Computed values

## free-standing (011) slab of polar orthorhombic (Pca21) ZrO2 with 8 cation layers, without surface passivation, polar axis along [001], surfaces designated by the film's polarization as cut
r²SCAN+rVV10 results
remark: not checked against measurements; the film left that phase as it relaxed, and what it became depends on the search
average M–O_3c bond length on the negative polar face: 2.16 Å
mean Bader charge q_B of oxygen with 3 cation neighbours at the negatively polarised face: -1.32 e